First-principles data

Task: estimate the ωB97X-D3(BJ) result for gaseous CoCl2(PH3)⁺ (quintet, cation of: dichloro(phosphine)cobalt) (remark: a ground state's spin is unsure).
Answer: distance from the cobalt centre to a ligand chlorine atom 2.045 angstrom, Co–P distance 2.404 angstrom, θ(Cl–Co–Cl) 146 deg, minimum Cl-Co-P angle 106 deg and largest chlorine–cobalt–phosphorus bond angle 107 deg

Task: estimate the HISS + transition-state theory with r2SCAN prefactors result for an O vacancy in amorphous InGaZnO4 of low density (5.53 g/cm³) (168-atom sample no. 2) (remark: a learned potential made the glass; not checked against measurements).
Answer: log10 of the defect diffusivity in cm²/s, charge +2, 100 °C -24.3, log10 of the defect diffusivity in cm²/s, charge +2, 200 °C -19.2, log10 of the defect diffusivity in cm²/s, charge +2, 300 °C -15.8 and log10 of the defect diffusivity in cm²/s, charge +2, 400 °C -13.4

Task: estimate the PBEsol on r2SCAN+rVV10 geometries result for the perovskite phase of SrZrO₃ ((001) film at -3% biaxial strain, space group P21/m, pseudocubic axes a ≤ b) (remark: this method missed its lab check).
Answer: optical relative permittivity parallel to a 4.66, high-frequency relative permittivity ε_∞ in the b direction 4.67 and ε_∞ along c 4.71

Task: estimate the ωB97M-V//PBE0-D3(BJ) result for the gas-phase reaction Cu(hfac)2(PH3) → Cu(hfac)2 + PH3 (hfac: hexafluoroacetylacetonato) (remark: this method missed its lab check).
Answer: bond dissociation energy at 298 K (as an enthalpy) 25.8 kJ/mol, reaction Gibbs free energy at 298 K and 1 bar -7 kJ/mol, reaction Gibbs free energy at 500 K and 1 bar -32 kJ/mol and reaction Gibbs free energy at 700 K and 1 bar -56 kJ/mol

Q: What does B3LYP-D4/C-PCM give for the second transition state in the aqueous cleavage of the Al-O bond of Al(OH)2(H2O)-OSi(OH)3 (a cluster model of a silicate of Al) by H2O2 (keeping its O-O bond) (3 further explicit waters, etchant at 1 mol/L, a path on which the metal first binds the new group; at this point: H transfer)?
A: The Al-O bond distance (bond to the leaving group) is 1.738 angstrom and the imag. freq. (abs. value) is 88 1/cm.

Task: estimate the r2SCAN result for F interstitial in amorphous In-Ga-O (In:Ga = 3:1) (charge -1, as a fluoride ion, with F bonded to In at 2.07 Å, In at 2.08 Å) (remark: a learned potential made the glass).
Answer: ω_max of the defect (harmonic, host fixed) 482 1/cm and Bader charge of that F -0.78 e

Q: What does ωB97M-V without VV10//ωB97X-D3(BJ) give for gaseous Se(NH2) (name: amidoselenium) (remark: not checked against measurements)?
A: The mean static electronic polarizability ⟨α⟩ is 5.89 Å3.

Q: What does r2SCAN + Landauer transport give for the Σ9 (221)[1-10] symmetric tilt grain boundary in CsCl-type RhAl (remark: this method missed its lab check on pure metals' clean boundaries)?
A: The Sharvin-corrected specific resistance is 2.25 fΩ m², the R̄ is 48.6 % and the area-normalized Landauer conductance is 0.2158 ×10¹⁵ S/m².

Task: estimate the RPBE on rescaled rev-vdW-DF2 geometries result for Ir_Si in the surface plane of C54-TiSi₂(111) (Si termination) (axes a < b < c) (remark: the same calculation in rev-vdW-DF2 missed its lab check on pure metals; the clean surface is partly reconstructed).
Answer: Ir_Si defect formation energy with chemical potentials from solid Ir and solid Si 0.54 eV and segregation energy E_seg with respect to the same type of site at a depth of 4.4 Å (negative if this site is favoured) 0.10 eV

Q: What does transition-state theory on HSE06-D3(BJ)//r2SCAN+rVV10 give for the etch step (*Si)2(*SiH)GeH + H2O(g) → (*Si)(*SiH)GeH(OH) + *SiH (H2O breaking the Ge-Si back bond) on H-terminated Si₀.₅Ge₀.₅(100)-(2×1) surface with one H per dimer atom (at a site where one Ge atom starts bonded to H at 1.54, Si at 2.40, Si at 2.41, Si at 2.44 Å, 1.22 nm² cell) (remark: r2SCAN+rVV10 missed its lab check on barriers; one random arrangement of the alloy)?
A: The log10 of the rate per empty site in s⁻¹ for gas-phase reactant at 1 Torr crossing the barrier at 25 °C is -24.9, the log10 of the rate per empty site in s⁻¹ for gas-phase reactant at 1 Torr crossing the barrier at 250 °C is -13.2, the log10 of the rate per empty site in s⁻¹ for gas-phase reactant at 1 Torr crossing the barrier at 600 °C is -6.9, the log10 of the unimolecular rate constant in s⁻¹ at 25 °C, adsorbed state to transition state is -18.6 and the log10 of the unimolecular rate constant in s⁻¹ at 250 °C, adsorbed state to transition state is -5.8.

Task: estimate the rev-vdW-DF2 result for the fragmentation of adsorbed Si₃H₈ into SiH₃SiH₂ and SiH₃ adspecies on Si-terminated t-MoSi₂(112).
Answer: silicon–silicon distance in the transition structure (bond being broken) 2.58 angstrom, ν_imag of the transition state (magnitude, slab frozen) 167 1/cm, Bader charge on the adsorbate in the transition state (net) 0.01 e and E_ZPE(TS) − E_ZPE(IS) -0.03 eV

Task: estimate the scalar-relativistic CCSD(T) result for a neutral Ir atom interacting with a neutral Au atom in vacuum (lowest electronic state found, head-on collision, by centre-of-mass energy) (remark: not checked against measurements; lacks spin-orbit coupling, which matters here).
Answer: internuclear separation at closest approach for E = 1 eV 2.010 angstrom and internuclear separation at closest approach for E = 100 eV 1.262 angstrom